DFT results

r2SCAN predicts that BaCaLa2Ni (P4/mmm) has a width of hyperbolic range of 0.00 eV and a mean interband ε2 from 800 to 2500 nm of 34. r2SCAN predicts that Li2CoSnS4 (Pc) has a mean spins with what they induce (Co) of 3 μB. HSE06 predicts that ClF (P21/c) has a theoretical least direct gap of 3.81 eV and a theoretical band gap with spin-orbit coupling of 3.80 eV. r2SCAN predicts that EuMgSi (Pnma) has a quadrupole coupling size (Mg) of 2.93 MHz, a highest NQR line (Mg) of 0.858 MHz, a field gradient Vzz (Si) of 2.44 ×10²¹ V/m² and a field gradient's asymmetry (Si) of 0.45.